Calculated properties

formula & space group & method & result & experiment \\
\hline
In2CrPuO8 & Cmmm & r2SCAN+U & absolute value of the nuclear quadrupole coupling constant of chromium 32.6 MHz; max. NQR freq. (Cr) 16.5 MHz & - \\
Hf15SiO32 & P1 & r2SCAN & average net Bader charge per Hf atom 2.74 e; average net Bader charge per Si atom 3.30 e; average net Bader charge per O atom -1.39 e & - \\
Y$_2$I$_2$Cl & No. 12 & HSE06 & calculated minimum direct band gap 1.15 eV; calculated band gap with SOC 0.97 eV; calculated spin-orbit-corrected direct band-gap energy 1.15 eV & - \\
Ta2RhSe6 & C2/m & r2SCAN+rVV10 & second-order elastic constant C$_{11}$ 43.7 GPa; second-order elastic constant C$_{12}$ 20.6 GPa; second-order elastic constant C$_{13}$ 38.0 GPa; second-order elastic constant C$_{22}$ 136 GPa; second-order elastic constant C$_{23}$ 22.6 GPa; second-order elastic constant C$_{33}$ 62.1 GPa & - \\
Ti$_3$TaN$_2$ & No. 63 & r2SCAN & shortest Ti–N bond length 2.06 angstrom; shortest Ta–N bond length 2.10 angstrom & - \\
Yb$_2$RhWO$_6$ & No. 12 & r2SCAN+U & shortest W–O bond length 1.87 angstrom; shortest Rh–O bond length 2.07 angstrom; shortest Yb–O bond length 2.20 angstrom & - \\
CsCr$_3$Se$_3$ & No. 176 & r2SCAN & net spin moment 0.00 μ_B/atom & - \\
K3Bi2NpS6 & C2/m & r2SCAN+rVV10 & hole mass 4° off [101] 19 mₑ & - \\
Ca$_2$Rh$_3$P$_3$ & No. 59 & r2SCAN & nearest-neighbour P–P distance 2.25 angstrom; shortest Rh–P bond length 2.26 angstrom; shortest Ca–P bond length 3.00 angstrom; shortest Ca–Rh bond length 3.02 angstrom & - \\
cubic antiperovskite Sr$_3$AsN & - & r2SCAN+rVV10 shifted to the HSE06 gap & α$_{dir}$(589 nm) 3.6 per μm; ideal solar conversion efficiency of a 0.5 micron thick PV cell without phonon-assisted absorption 27.5 % & - \\
Ca$_2$RhCuN & No. 123 & r2SCAN & average volume of calcium atoms by Bader partitioning 13.6 Å3; average volume of rhodium atoms by Bader partitioning 24.6 Å3; average volume of copper atoms by Bader partitioning 28.3 Å3; average volume of nitrogen atoms by Bader partitioning 12.5 Å3 & - \\
Al4SiO8 & C2/m & r2SCAN & electron effective mass 0.42 mₑ & - \\
GeVTe$_3$ & No. 148 & r2SCAN+rVV10 & average net Bader charge per Ge atom 0.31 e; average net Bader charge per V atom 1.19 e; average net Bader charge per Te atom -0.50 e & - \\
La$_3$IrGa$_3$Ge$_2$ & No. 189 & r2SCAN & plasma frequency 2.57 eV; Fermi velocity v$_F$ (rms) 4.48 ×10⁵ m/s; resistivity–mean free path product (ρλ) 35.2 ×10⁻¹⁶ Ω m²; min. plasma freq. 2.28 eV; maximum plasma frequency 3.06 eV; resistivity–mean free path product along the best axis 22.7 ×10⁻¹⁶ Ω m² & - \\
Nb2MoCo & P4/mmm & r2SCAN & absolute value of the nuclear quadrupole coupling constant of molybdenum 2.63 MHz; max. NQR freq. (Mo) 0.789 MHz; principal component of the electric field gradient at the cobalt site 1.78 ×10²¹ V/m²; electric field gradient asymmetry η at the cobalt nucleus 0.00; absolute value of the nuclear quadrupole coupling constant of cobalt 18.1 MHz; max. NQR freq. (Co) 3.88 MHz & - \\
Ca$_3$Pd$_2$Pt & No. 123 & r2SCAN & L* (CIELAB colour) 86; colour parameter a* 1; b* 15; colour coordinate C* (CIELAB) 15 & - \\
lecontite (NH$_4$NaSO$_4$·2H$_2$O) & - & r2SCAN+rVV10 & ΔE$_{hull}$ 1 meV/atom; crystal binding energy relative to isolated atoms 3.83 eV per atom; crystal density 1.83 g/cm^3 & density 1.747 g/cm³ (lecontite, from X-ray cell) \\
C$_8$H$_4$N$_2$ & No. 14 & r2SCAN+rVV10 & electron effective mass 3.20 mₑ & - \\
ScAg6Si2 & P4/mmm & r2SCAN & position of the reflectivity dip 570 nm; dip reflectivity R$_{dip}$ 52 % & - \\
ScCu$_2$Al$_2$ & No. 139 & r2SCAN & plasma frequency 5.60 eV; Fermi velocity v$_F$ (rms) 6.56 ×10⁵ m/s; resistivity–mean free path product (ρλ) 10.7 ×10⁻¹⁶ Ω m²; min. plasma freq. 4.86 eV; maximum plasma frequency 5.93 eV; resistivity–mean free path product along the best axis 9.49 ×10⁻¹⁶ Ω m² & - \\
Er$_2$Ni$_3$B$_6$ & No. 65 & r2SCAN & average net Bader charge per Er atom 1.75 e; average net Bader charge per Ni atom -0.14 e; average net Bader charge per B atom -0.51 e & - \\
BaLaAlO$_4$ & No. 19 & r2SCAN & hole effective mass along the b axis 2.4 mₑ; m$_h$* along a 6.2 mₑ; hole mass parallel to the c-axis 7.2 mₑ & - \\
Sc$_5$Ru$_4$Au & No. 123 & r2SCAN & small-sphere absorption in water over the 400–700 nm range 15 μm²/μm³; small-sphere absorption in water over the 700–1350 nm range 7.8 μm²/μm³ & - \\
CaAcMo$_2$O$_8$ & No. 82 & r2SCAN+U & electron effective mass 2.50 mₑ & - \\